| Formula | Symmetry | Case | Functional | Electron affinity χ [eV] |
|---|---|---|---|---|
| ScRhTe(110) surface | F-43m | ScRhTe-terminated, with ScRhTe beneath, from the bulk band edges | DFT-HSE06 | 2.64 |